DFT results

At the HISS level, the (110) surface of Sc5ZrAu4 (P4/mmm) (9.4 Å film) shows a density of states N(E) averaged over approximately EF ± 0.2 eV of 0.617 states/eV per atom.